Calculated properties

When NF3 on unpassivated amorphous InGaZnO4 (0.86 intact molecules per nm²) is calculated with r2SCAN+rVV10 (remark: one small patch, and a learned potential made the glass; at best metastable, as a reacted form is lower in r2SCAN+rVV10), the closest bonding distance of adsorbate N to surface Zn is 2.34 Å and the maximum change in F–N bond length upon adsorption is -0.028 Å.